First-principles data

formula  space group  functional  result
AuCa₂IO₂  R-3m  PET-MAD-S 1.6+D3(BJ) (machine-learned potential)  average volume per atom 21 Å³ per atom
Ag2CuNTe4  I-42m  hybrid DFT (HSE06)  average DOS within approximately ±0.4 eV of the Fermi level 0.525 states/eV per atom
HfNbSeTe₃  Pm  r²SCAN+rVV10  average volume per atom 27 Å³ per atom
Li₃MnPt₄  Pmmm  DFT (r2SCAN)  net magnetic moment μ 0.6 μB per atom